| formula | space group | case | method | remark | result |
|---|---|---|---|---|---|
| bare wurtzite ZnO(10-10) surface | - | Cl atom (in Cl3Si; bonded to Si; Cl-Si 2.07 Å; one of 2 alike) of the adsorbed product of the step Si2Cl6 → SiCl3* + SiCl3* (SiCl3 = trichlorosilyl), adsorbate coverage of 0.75 per nm² | r²SCAN+rVV10 | the product may have lower forms | height above the topmost non-hydrogen atom of the adsorbate-free surface 2.7 Å |
| Fe monomer on Mg(0001) | - | - | RPBE | the same calculation in r2SCAN+rVV10 missed its lab check on barriers | adatom migration barrier for hopping in the most favourable direction 0.028 eV |
| m-hafnium(IV) oxide | - | V_O-Ti_Hf associate, 3-coordinate O site, mean O–Hf bond length 2.08 Å, spin-only moments 2 μB (charge 0) and 1 μB (charge -1), charge -1 in a higher-lying local minimum | DD-r²SCAN | - | ΔQ (0/-1) 3.11 amu^½ Å; peak atomic displacement for the 0/-1 charge-state pair 0.17 Å |
| the transition state of the gas-phase protolysis MoCp2Cl2 + N2H4 → Mo(NH2NH)CpCl2 + CpH | - | triplet path, step 2 of 2 | ωB97X-D3(BJ) | - | interatomic distance R(Mo-C) for the bond cleaved during the reaction 4.11 Å; MBO of the Mo–C bond that breaks in the reaction 0.00; interatomic distance R(H-N) for the bond cleaved during the reaction 1.26 Å; MBO of the H–N bond that breaks in the reaction 0.40; d(Mo–N) for the bond formed by the reaction 2.07 Å; Mayer bond order of the Mo–N bond formed in the reaction 1.31 |
| tetragonal (P42/nmc) phase of Hf0.25Zr0.75O2 doped with Sc on 12.5% of cation sites, with 3.12% of the O sites vacant for charge compensation | - | unstressed, disorder represented by a single Zr21Hf7Sc4O62 quasirandom cell | HSE06 on r²SCAN+rVV10 geometries | not checked against measurements | highest occupied level relative to that of the polar Pca2_1 phase, aligned at the anions -0.14 eV; conduction-band offset relative to the polar Pca21 phase (anion-aligned) 0.32 eV |
| sphalerite zinc telluride | - | H_Te center, charge state +1, off-site H (interstitial–vacancy-like), free-carrier scattering neglected, defect concentration 1×10²⁰ cm⁻³ | HSE06 (partly with r²SCAN force constants) + T-matrix and Boltzmann transport | the same calculation in r2SCAN missed its lab check on dopants that give free carriers; the defect's scattering is probably a little low | phonon thermal conductivity at 200 K 8.92 W/m-K; phonon thermal conductivity at 400 K 5.79 W/m-K; phonon thermal conductivity at 600 K 4.29 W/m-K |
| clean (110) surface of tungsten | - | Cl atom (in Cl3Si; bonded to Si, and to W of the surface; one of 2 alike) of the adsorbed product of the step SiCl4 → SiCl3* + Cl*, adsorbate coverage of 0.88 per nm² | r²SCAN+rVV10 | the product may have lower forms | Cl-Si bond distance 2.20 Å; r(Cl_ads–W_surf) 2.58 Å; height above the topmost non-hydrogen atom of the adsorbate-free surface 2.7 Å |
| β-Si3N4(0001) with 6.0 NH2/nm² and 6.0 NH/nm² | - | gain peak (mostly the N-H stretch of hydrogen-bonded NH bonded to two Si) in the infrared difference spectrum (after less before, reacting groups only, field normal to the surface, 20 cm-1 line width) of the step N-H* + Si(nPr)(OMe)3 → N-Si(nPr)(OMe)2* + MeOH, cell covering 1.5 square nanometres | r²SCAN+rVV10 | not checked against measurements; the product may have lower forms | increase in infrared intensity per cell (equivalent single line of the same height) 50 km/mol |
| (100)-oriented β-ZrF4 surface | - | reaction Zr(acnac)* + F* + Hacnac(g) → Zr(acnac)2* + HF(g) (acnac = 4-iminopent-2-en-2-olate) at a top Zr atom (originally bonded to 6 F), simulation cell with a 1.54 nm² cross-section parallel to the surface | RPBE//r²SCAN+rVV10 | not checked against measurements; a state may be metastable; crowded by its periodic images | reaction energy of the ligand uptake step 1.74 eV |
| amorphous Al2O3 surface with OH at an areal density of 7.2 nm⁻² | - | N atom (bonded to 2 C and Hf; accepting an H bond from O; one of 4 alike) of intact adsorbed Hf(NEt2)4, adsorbate coverage of 0.45 per nm² | HSE06 ΔSCF on r²SCAN+rVV10 geometries | not checked against measurements; one small patch, and a learned potential made the glass; the surface is metastable, as it has a lower form; at best metastable, as a reacted form is lower | N 1s core-level shift (CLS) vs. N bonded to 2 C and Hf in gas-phase TDEAH -0.83 eV |
| CaF2 (calcium difluoride) | Fm-3m | migration of the Zn interstitial, path: the lowest for long-range travel, charge 0 | HSE06 | an unconfirmed saddle; not checked against measurements | lowest eigenvalue of the saddle-point elastic dipole tensor relative to the orientation-averaged ground state (positive for lattice expansion) -3.1 eV; intermediate principal component of the activation elastic dipole, saddle point minus orientation-averaged ground state (positive if it expands the crystal) 2.9 eV; max. principal value of the migration dipole tensor, transition state minus orientational average of the ground state (> 0 for expansion) 5.6 eV |
| CH3 on Cl-precovered (5.7 nm⁻²) Ni-terminated δ-Ni2Si(100), b<a<c | - | 1.05 nm² of surface per periodic cell | rev-vdW-DF2 | - | q_Bader(ads) -0.50 e; work-function difference between the surface with and without the adsorbate -0.29 eV; harmonic ν_max of the adsorbate 3038 cm^-1 |
| isolated AlN(10-10) slab of 6 cation planes built from the P6_3mc wurtzite phase | - | 3x2 cell, bare film, Y-doped at 1 Al sites, cell area 92 Å², dopants in the central layers | r²SCAN+rVV10 | not checked against measurements | average change in bond vectors upon doping, cation layer 1 counted inward from the surface, mean over both sides 0.01 Å; average change in bond vectors upon doping, cation layer 2 counted inward from the surface, mean over both sides 0.03 Å; average change in bond vectors upon doping, cation layer 3 counted inward from the surface, mean over both sides 0.06 Å |
| GaAs(110) + 5.9 H/nm² (adsorbed on the bare surface) | - | simulation cell with a 1.35 nm² cross-section parallel to the surface | r²SCAN+rVV10 | from a provisional projection | mean ICOHP in the starting surface of the arsenic–gallium back bonds that remain intact, surface As subsequently bonded to 1 added H -5.25 eV; bond-averaged ICOHP for intact back bonds from surface As with 1 added H to neighboring Ga, after modification -4.91 eV |
| NbN (niobium(III) nitride) | P-6m2 | Bi diffusion via vacancies, replacing nitrogen, with a nitrogen-site vacancy as its partner | optB86b-vdW on r²SCAN geometries | not checked against measurements | solute–vacancy binding enthalpy at 0 K (positive when the pair is bound) 0.53 eV |
| Ni3Al (trinickel aluminide) | Pm-3m | AuCu₃-type structure, shear strain on (111) in [-1-12], with all other stresses allowed to relax | PBEsol | this method missed its lab check; in PBEsol an instability sets in before the peak | τ_ideal (true shear stress, first peak) 18.1 GPa; ideal-strength-to-shear-modulus ratio 0.272 |